Computed values

When a C atom (bonded to 3 H and N; one of 2 alike) of intact adsorbed SiMe3(NMe2) on α-cristobalite SiO2(101) slab with a surface F density of 4.9 atoms/nm² (coverage 0.61 per nm²) is calculated with HSE06 ΔSCF on r2SCAN+rVV10 geometries (remark: not checked against measurements), the XPS chemical shift of C 1s with respect to C bonded to 3 H and one N in gaseous (dimethylamino)trimethylsilane is 0.82 eV.
When a C atom (bonded to H and C, and to Si of the surface; one of 2 alike) of intact adsorbed C2H2 on unpassivated silicon (100) in the p(2×2) tilted-dimer structure (coverage 0.85 per nm²) is calculated with r2SCAN ΔSCF on r2SCAN+rVV10 geometries (remark: not checked against measurements; less sure, as electrons probably drifted into a level that the hole pulls down), the BE(C 1s) − BE(C 1s of C bonded to H and C in gaseous C2H2) is -2.58 eV and the final-state (screening) part of the C 1s shift (relative to C bonded to H and C in gaseous C2H2) is -3.42 eV.
We ran PBEsol ΔSCF on r2SCAN+rVV10 geometries on a C atom (bonded to 3 H and C; one of 4 alike) of intact adsorbed SiH3(NiPr2) on amorphous Al2O3 bearing 7.2 fluorine atoms per square nanometer (coverage 0.90 per nm²) (remark: not checked against measurements; one small patch, and a learned potential made the glass; the surface is metastable, as it has a lower form; a bond of the surface opens) and found that its ΔEB(C 1s) relative to C coordinated by 3 H and one C in SiH3(NiPr2) gas is 0.79 eV.
We ran PBEsol ΔSCF on r2SCAN geometries on Sn on C's site next to interstitial H in C [Fd-3m] (charge +1, atom: C with 4 C at 1.54 to 1.55 Å and 1 Sn at 2.57 Å, 1.8 Å from the defect) (remark: such values missed their lab check) and found that its EB(C 1s) − EB(C 1s, perfect crystal) is 1.41 eV.